First-principles data

Ti2NbV2Fe in C2/m / PET-OMat-S (machine-learned potential) / speed of sound (shear waves, polycrystal): 2.929 km s⁻¹ / Debye temperature from elastic constants: 395.2 K
CuV3 in Cmmm / LDA / speed of sound (shear waves, polycrystal): 2.851 km s⁻¹ / Debye temperature from elastic constants: 415.7 K
WMoRu2 in Pmmm / r²SCAN / speed of sound (shear waves, polycrystal): 3.088 km s⁻¹ / Debye temperature from elastic constants: 420.0 K
Ni2PtAu9 in C2/m / EAM (force field) / speed of sound (shear waves, polycrystal): 1.361 km s⁻¹ / Debye temperature from elastic constants: 182.7 K